Calculated properties

- SnGeSi2O8 (#1): HSE06@PBE theoretical E_gap 5.0 eV
- AlInAs2 (#156): GLLB-SC theoretical E_gap 1.2 eV
- RuIrGe2 (#26): TPSS theoretical E_gap 0.0 eV
- TaFePb2O6 (#225), ferromagnetic configuration: HSE06 theoretical E_gap 3.1 eV
- ZrHfO4 (#115): HSE06@PBE theoretical E_gap 6.3 eV
- GaSc2N3 (#71): PBEsol theoretical E_gap 0.8 eV
- WS2 (#205), at 0.5 GPa: LDA theoretical E_gap 0.0 eV [experimental value: WS2 (P63/mmc) at ambient pressure: band gap 1.35 eV (indirect, bulk)]
- GeSiO4 (#149): LAK theoretical E_gap 4.9 eV